Computed values

Q: What does r2SCAN give for CoB (space group Pnma, #62)?
A: The maximum zone-center phonon frequency without the nonanalytic correction is 735 cm^-1, the lowest optic-mode frequency ω_opt,min is 202 cm^-1 and the phonon ω_rms is 449.9 cm^-1.